At the r²SCAN+SOC level, CsAgAsCl6 (C2) (remark: doubtful: the average over energy may be far from the value at the Fermi level itself, and can even change the other way) shows an electronic density of states near the Fermi level (within about 0.2 eV) of 0.580 states/eV per atom.

According to r2SCAN meta-GGA, ScAuZnAl (F-43m) has an electronic density of states near the Fermi level (within about 0.2 eV) of 0.273 states/eV per atom, a mean Fermi velocity ⟨v_F⟩ of 8.732 10⁵ m/s, an unscreened plasma energy averaged over polarisation directions of 5.793 eV and an orientationally averaged ρλ figure of merit of 13.31 10⁻¹⁶ Ω m².

According to HSE12s, Ta2P3 (P-6m2) has an electronic density of states near the Fermi level (within about 0.2 eV) of 0.511 states/eV per atom.

According to WC, CrRh (Pmma) has an electronic density of states near the Fermi level (within about 0.2 eV) of 0.998 states/eV per atom and a mean Fermi velocity ⟨v_F⟩ of 3.523 10⁵ m/s.

According to rSCAN, Pt2Al3 (I4/mmm) has an electronic density of states near the Fermi level (within about 0.2 eV) of 0.228 states/eV per atom.

According to HSE06 hybrid DFT, A15 V3Au (Pm-3n) (+2.4% biaxial strain in the (001) plane, other dimensions held) (remark: doubtful: the average over energy may be far from the value at the Fermi level itself, and can even change the other way) has an electronic density of states near the Fermi level (within about 0.2 eV) of 0.781 states/eV per atom.

At the HSEsol level, Y2Mn2Ga (Cmmm) shows an electronic density of states near the Fermi level (within about 0.2 eV) of 0.528 states/eV per atom.

At the GGA-PBEsol level, MoWGe4 (Cmmm) (at 9 GPa) shows an electronic density of states near the Fermi level (within about 0.2 eV) of 0.231 states/eV per atom.